ordered Hf0.25Zr0.25Ti0.5Se2 (P422, No. 89) was studied in MACE-MPA-0 (machine-learned potential), where its lowest optical phonon at the zone centre (negative if imaginary) equals -47.93 cm⁻¹. V2MoSe6 (P42/mnm, No. 136) was studied in LDA+U, where its magnetic moment equals 0.3 μB/atom. ScZnTl (P63/mmc, No. 194) was studied in PBEsol+U, where its density of states within about 0.2 eV of the Fermi level equals 0.718 states/eV per atom. Within PBEsol, Sc4InN5 (R-3m) is found to have a formation energy of -1.6 eV/atom. Within PBE, TeSe2 (P43212, No. 96) (-1% equibiaxial strain in (110)) is found to have a computed smallest direct gap of 0.858 eV. Within PBE, MnFeB8 (P2/m, No. 10) (remark: doubtful: it includes the strain energy of another functional's geometry) is found to have a formation energy of -0.2 eV/atom. Within Tersoff (force field), Ge3Si (P-4m2) (+2% uniaxial strain along [001], other dimensions held) is found to have a lowest optical phonon at the zone centre (negative if imaginary) of 170.4 cm⁻¹. Within PBEsol, WMoO6 (P4/mmm) is found to have a formation energy of -2.0 eV/atom.